First-principles data

(110)-oriented B2 FeCo surface [Pm-3m], 8.0 Å slab by PBE => E_vac − E_F 4.9 eV
(111)-oriented Cd3Pd surface [Pm-3m], 7.2 Å slab by PBE (remark: doubtful: the k-mesh, or the interpolation on it, may be too coarse) => E_vac − E_F 4.3 eV